- Cr(O2)F2 [C2/m]: r²SCAN+rVV10 formation energy per atom -1.93 eV atom⁻¹
- Mg4IrIn [C2/c]: r2SCAN V<sub>zz</sub>(Ir) -38.0 ×10²¹ V/m², η of the EFG at Ir 0.12, magnitude of the Ir quadrupole coupling constant 750 MHz, highest-frequency Ir NQR line 376 MHz
- cubic thallium(I) iodide: r²SCAN+rVV10 and r²SCAN hole polaron effective mass 1.7 mₑ
- 2H-gadolinium diiodide: r²SCAN with spin–orbit coupling magnetocrystalline anisotropy coefficient -1.65 MJ/m³, MAE -1.1 meV per magnetic atom
- CrCo5Pt6 [Immm]: r2SCAN average net Bader charge per Cr atom 1.11 e, average net Bader charge per Co atom 0.55 e, average net Bader charge per Pt atom -0.65 e
- CaIr<sub>3</sub>Ge<sub>2</sub> [P6/mmm], 193Ir Mössbauer effect: r2SCAN quadrupole splitting ΔE<sub>Q</sub> of Ir 1.84 mm/s, V<sub>zz</sub>(Ir) 11.9 ×10²¹ V/m², η of the EFG at Ir 0.13
- Hf<sub>3</sub>O<sub>3</sub>N<sub>2</sub> [Cmcm], C-for-O substitution, site 4c at 0 0.75 0.25, in the growth that favours it most: r²SCAN with HSE06 band edges (remark: further charges may be stable) defect formation energy E^f for a mid-gap Fermi level 2.70 eV
- Na<sub>5</sub>Os<sub>3</sub>O<sub>12</sub> [P31m], 189Os Mössbauer effect: r2SCAN quadrupolar coupling constant at the Os nucleus 15.32 mm/s, V<sub>zz</sub>(Os) 21.5 ×10²¹ V/m², η of the EFG at Os 0.33